DFT results

r2SCAN+U predicts that AgUF6 (space group P42/m, #84) has a magnetic moment of 0.00 μB per atom.

HSE gives CdGaSbTe (space group Pmn21, #31) a magnetic moment of 0.00 μB per atom.